HSE06 predicts that an O vacancy with added 2 F near the interface of SiO2 on Si0.75Ge0.25(001) strained to Si (1.8 Å into the amorphous SiO2 from interface 1) (remark: one site in one model; shallow levels aren't counted; its depth differs with its charge) has a stable charge across the gap of Si0.75Ge0.25 of 0.00 e.